HfCp(NMe2)3 on the bare (111) face of Al, not dissociated, surface concentration 0.91E14 cm-2 by vdW-DF2 => d_min(N_ads-Al_surf) 2.18 Å
NH2 adsorbed on Al/Co-terminated CoAl(110) precovered with 6.6 Al(CH3) per nm², 0.91 nm² cell by rev-vdW-DF2 (remark: the layer rearranges into a higher form than its reference, and a lower one may exist) => d_min(N–Al), adsorbate N to surface Al 1.96 Å, d_min(N–Co), adsorbate N to surface Co 2.03 Å, d(N–H) in the adsorbate 1.02 Å